DFT results

## AgSrGe3 (space group I4mm, no. 107), neutral silver vacancy (V(Ag)), 25-atom host supercell
revTPSS results
density of states within about 0.4 eV of the Fermi level: 0.328 states/eV per atom

## In2RhIr (space group P4/mmm, no. 123), nickel-for-rhodium substitution (Ni(Rh)), 1 of 8 replaced
r2SCAN+SOC results
density of states within about 0.4 eV of the Fermi level: 0.423 states/eV per atom

## CuSc2Se (space group P21/m, no. 11)
r2SCAN results
density of states within about 0.4 eV of the Fermi level: 0.647 states/eV per atom

## Nb2TiN3 (space group P-6m2, no. 187), phosphorus-for-nitrogen substitution (P(N)) (next to 6 Nb), 1 of 12 replaced
HSEsol results
density of states within about 0.4 eV of the Fermi level: 0.305 states/eV per atom

## Fe3LaGe2 (space group P63/mmc, no. 194), indium-for-germanium substitution (In(Ge)), 1 of 12 replaced
r2SCAN results
density of states within about 0.4 eV of the Fermi level: 0.642 states/eV per atom
spin polarisation near the Fermi level: -29.18 %
net spin moment of the cell: 42.97 μB
largest spin moment on one atom: 2.858 μB

## Hf8C3N2 (space group C2/m, no. 12), selenium-for-carbon substitution (Se(C)) (site 2 of 2), 1 of 6 replaced
r2SCAN+D3(BJ)+SOC results
density of states within about 0.4 eV of the Fermi level: 0.434 states/eV per atom

## Cr3C2 (trichromium dicarbide) (space group Cmcm, no. 63)
optB88-vdW results
density of states within about 0.4 eV of the Fermi level: 0.781 states/eV per atom

## Cu2Si (space group P-62m, no. 189)
HSE06 results
density of states within about 0.4 eV of the Fermi level: 0.198 states/eV per atom